DFT results

Formula	Space group	Case	Functional	Remark	Result
HfZrO4	Pc	C on O's site next to interstitial H, polar orthorhombic phase, Hf and Zr in alternate (001) planes, charge -1, at a 4-fold site of O, C1 symmetry, atom: the defect's C, with 1 H, 2 Hf, 2 Zr and 4 O as neighbours	DFT (r2SCAN)	-	single-atom spring constant k_max along the stiffest direction with all other atoms clamped 46.1 eV/Å²; on-site force constant along the intermediate principal axis (all other atoms fixed) 21.7 eV/Å²; on-site IFC (softest axis, other atoms fixed) 14.7 eV/Å²
abstraction ZnCl2(g) + SiCl3(g) → ZnCl(g) + SiCl4(g)	-	-	transition-state theory with Eckart tunneling on ωB97M-V//ωB97X-D3(BJ)	-	log10 of the bimolecular rate constant in cm³/(molecule·s) at 100 °C (high-pressure limit) -16.1; log10 of the bimolecular rate constant in cm³/(molecule·s) at 200 °C (high-pressure limit) -15.6; log10 of the bimolecular rate constant in cm³/(molecule·s) at 300 °C (high-pressure limit) -15.3; log10 of the bimolecular rate constant in cm³/(molecule·s) at 400 °C (high-pressure limit) -15.0
ZB GaN:Be,O (2.08% of cations replaced by Be, 2.08% of anions by O)	-	fully relaxed Ga47BeN47O supercell, one special quasi-random structure	DFT (PBEsol)	not checked against measurements	relative energy (wurtzite phase = 0) 11.3 meV per formula unit
polar orthorhombic HfO2 (space group 29) with cation-site Sr at 3.12% and compensating O vacancies on 1.56% of the O sublattice	-	biaxially strained (+3%) (111) film, single Hf31SrO63 SQS, coherent polarization reversal by exchange of the polar and nonpolar spacer layers	HSE06 on r²SCAN+rVV10 geometries	not checked against measurements; may be too low, as this method's own top may lie elsewhere	switching barrier E_b 19.5 meV per formula unit
dissociation step *CH2OH → *CH2 + *OH on the (10-15) facet of Ru	-	-	r²SCAN+rVV10//rev-vdW-DF2	not checked against measurements	ΔE of reaction with adsorbates at infinite separation -1.16 eV
aqueous conversion of [Si(C2H3O2)2(OH)2] (tetrahedral, singlet, ligand bound by 2 carboxyl O) to [Si(C2H3O2)2(OH)2(H2O)] (trigonal bipyramidal, singlet, ligand bound by 2 carboxyl O)	-	balanced by liquid water; ligand, in any protonation state: acetate	LC-ωPBE-D3(BJ)/SMD//B3LYP-D4 with no outer waters	not checked against measurements	standard free energy change ΔG° at 25 °C 18.3 kJ mol⁻¹
InGaZnO4 (amorphous, quench rate = 3 K/ps)	-	O atom (bonded to 2 In and 1 Ga; 3.67 Å from the defect) at interstitial H (charge +1; as a hydroxyl; nearest metals Zn at 2.6 Å, Ga at 2.6 Å, Zn at 2.7 Å, In at 2.8 Å and In at 3.2 Å)	LAK on r²SCAN geometries	such values missed their lab check; a learned potential made the glass; includes a lasting rearrangement of the glass	nuclear quadrupole coupling constant C_Q of ¹⁷O 3.83 MHz
amorphous In-Ga-Zn oxide (In:Ga:Zn = 2:2:1)	-	O atom (bonded to 1 In and 2 Zn; 3.61 Å from the defect) at interstitial H (charge -1; as a hydroxyl; nearest metals In at 2.5 Å, Zn at 2.5 Å, In at 2.9 Å, Zn at 3.0 Å and In at 3.2 Å)	LAK on r²SCAN geometries	such values missed their lab check; a learned potential made the glass; metals trap two of the electrons, and in HSE06 such forms are almost never as stable as charge +1; includes a lasting rearrangement of the glass	nuclear quadrupole coupling constant C_Q of ¹⁷O 3.37 MHz
the gas-phase ligand exchange SiCl(CH3)3 + BH3 → SiH(CH3)3 + BH2Cl	-	-	PW6B95-D3(BJ)//ωB97X-D3(BJ)	not checked against measurements	singlet TS enthalpy relative to isolated reactants (T = 298 K) 37.5 kJ mol⁻¹
bare Mo(110)	-	MoO2Cl2 adsorbed on a full inhibitor layer of diethyl sulfide (bound by Et2S → C2H5S* + C2H5*; 2.6 per nm²), 1.54 nm² cell, gas at 10 Pa	transition-state theory on optB88-vdW//r²SCAN+rVV10	not checked against measurements; the inhibitors move aside, over an unknown barrier; with estimated vibrations	common logarithm of the fraction of sites occupied by the intact molecule at equilibrium at 400 °C, disregarding reactions 0.0
inverse perovskite InNSc3	-	cell and coordinates from the r²SCAN meta-GGA	r²SCAN with spin–orbit coupling	-	ballistic conductance per unit area across the (001) plane 0.388 ×10¹⁵ S/m²; ballistic conductance per unit area across the (110) plane 0.371 ×10¹⁵ S/m²; ballistic conductance per unit area across the (111) plane 0.372 ×10¹⁵ S/m²
model native oxide of W: a-WO3, 4.1 OH nm⁻²	-	(dimethylamino)trimethylsilane adsorbed, A = 1.46 nm² per cell	transition-state theory on optB88-vdW//r²SCAN+rVV10	not checked against measurements; one patch of a glass that a learned potential made	k_B T² d ln k_des/dT for molecular desorption at 250 °C 0.85 eV; log10 of the molecular desorption rate constant in s⁻¹ at 150 °C 9.4; log10 of the molecular desorption rate constant in s⁻¹ at 250 °C 11.4; log10 of the molecular desorption rate constant in s⁻¹ at 350 °C 12.7